First-principles data

* hydroxylated bixbyite In2O3(111), with 3.4 bridging OH per nm², C atom (in CHO2; bonded to H and 2 O) of the adsorbed product of the step OH* + HCOOH → O2CH* + H2O, coverage 0.56 per nm²: r2SCAN ΔSCF on r2SCAN+rVV10 geometries (remark: not checked against measurements; the product may have lower forms; less sure, as electrons probably drifted into a level that the hole pulls down) C 1s core-electron binding energy shift (ΔCEBE) from C attached to H and 2 O in gaseous HCOOH -2.74 eV, ΔBE_final(C 1s) vs. C bonded to H and 2 O in gas-phase HCOOH -2.07 eV